## Zr4SrSe8 (R-3m)
r2SCAN+rVV10 results
minimum Zr–Se interatomic distance: 2.68 Å
minimum Sr–Se interatomic distance: 3.01 Å

## U2InTl3Se6 (C2/m)
r2SCAN+rVV10 results
minimum In–Se interatomic distance: 2.85 Å
minimum U–Se interatomic distance: 2.89 Å
minimum Tl–Se interatomic distance: 3.25 Å

## PdYAs (P-62m)
DFT-r2SCAN results
minimum Pd–As interatomic distance: 2.63 Å
minimum Y–As interatomic distance: 2.85 Å

## InCa5 (C2/m)
DFT-r2SCAN results
minimum Ca–In interatomic distance: 3.26 Å
nearest-neighbour spacing d(Ca–Ca): 3.68 Å

## IrAuS2 (C2/c)
DFT-r2SCAN results
minimum Au–S interatomic distance: 2.34 Å
minimum Ir–S interatomic distance: 2.35 Å

## Bi2ZnHg2Cs4 (C2/m)
r2SCAN+rVV10 results
minimum Zn–Bi interatomic distance: 2.54 Å
minimum Hg–Bi interatomic distance: 3.31 Å
minimum Cs–Zn interatomic distance: 3.51 Å

## La9KSi6O26 (P3)
DFT-r2SCAN results
minimum Si–O interatomic distance: 1.60 Å
minimum La–O interatomic distance: 2.31 Å
minimum K–O interatomic distance: 2.65 Å

## K2SnF4 (Fdd2)
DFT-r2SCAN results
minimum Sn–F interatomic distance: 2.10 Å
minimum K–F interatomic distance: 2.59 Å

## CaCdO2 (P4/mmm)
DFT-r2SCAN results
minimum Ca–O interatomic distance: 2.37 Å
minimum Cd–O interatomic distance: 2.37 Å

## C8H4FN3O3 (P-1)
r2SCAN+rVV10 results
nearest-neighbour spacing d(C–C): 1.37 Å

## Pd5B (P2_1/c)
DFT-r2SCAN results
minimum Pd–B interatomic distance: 2.03 Å

## InNaSiS4 (Cmcm)
DFT-r2SCAN results
minimum Si–S interatomic distance: 2.13 Å
minimum In–S interatomic distance: 2.47 Å
minimum Na–S interatomic distance: 2.86 Å

## SrNi4C (P6/mmm)
DFT-r2SCAN results
minimum Ni–C interatomic distance: 1.96 Å
nearest-neighbour spacing d(Ni–Ni): 2.53 Å
minimum Sr–Ni interatomic distance: 2.87 Å

## NiCoGe4 (R-3m)
DFT-r2SCAN results
minimum Co–Ge interatomic distance: 2.41 Å
minimum Ni–Ge interatomic distance: 2.45 Å

## Au5Pd4Y (C2/m)
DFT-r2SCAN results
minimum Pd–Au interatomic distance: 2.69 Å
minimum Y–Au interatomic distance: 2.85 Å

## UCrTl2S4 (P2/m)
DFT-r2SCAN results
minimum Cr–S interatomic distance: 2.52 Å
minimum U–S interatomic distance: 2.68 Å
minimum Tl–S interatomic distance: 3.18 Å